Computed values

DFT (PBEsol) run on MnGeF6 [R-3] finished: bulk modulus = 20 GPa, shear modulus = 24 GPa, Young's modulus = 51 GPa
r2SCAN+U run on Ag6V2F9 [C2/c] finished: bulk modulus = 58 GPa, shear modulus = 17 GPa, Young's modulus = 47 GPa
DFT (r2SCAN) run on ScNiC2 [Amm2] finished: bulk modulus = 183 GPa, shear modulus = 105 GPa, Young's modulus = 263 GPa
DFT (r2SCAN) run on LiV3O4 [I4/mmm] finished: bulk modulus = 189 GPa, shear modulus = 113 GPa, Young's modulus = 282 GPa
r2SCAN+rVV10 run on Ac2MgSb4 [P-4m2] finished: bulk modulus = 53 GPa, shear modulus = 26 GPa, Young's modulus = 66 GPa
DFT (r2SCAN) run on Si3ON3H [Cc] finished: bulk modulus = 140 GPa, shear modulus = 62 GPa, Young's modulus = 162 GPa
r2SCAN+rVV10 run on MgPuO2(OH)4·2H2O [P1] finished: bulk modulus = 73 GPa, shear modulus = 22 GPa, Young's modulus = 61 GPa
r2SCAN+U run on NaMnPd2O6 [C2/m] finished: bulk modulus = 60 GPa, shear modulus = 34 GPa, Young's modulus = 86 GPa
r2SCAN+U run on Na2NiF6 [P321] finished: bulk modulus = 38 GPa, shear modulus = 13 GPa, Young's modulus = 36 GPa
r2SCAN+rVV10 run on KSrCl3 [R-3] finished: bulk modulus = 20 GPa, shear modulus = 6 GPa, Young's modulus = 16 GPa
DFT (r2SCAN) run on CsCuNi2S4 [Cmmm] finished: bulk modulus = 24 GPa, shear modulus = 7 GPa, Young's modulus = 19 GPa
DFT (r2SCAN) run on Ti3Pt3ZnSb2 [P3m1] finished: bulk modulus = 146 GPa, shear modulus = 53 GPa, Young's modulus = 142 GPa
DFT (r2SCAN) run on Ir2BeAl [P4/mmm] finished: bulk modulus = 261 GPa, shear modulus = 140 GPa, Young's modulus = 356 GPa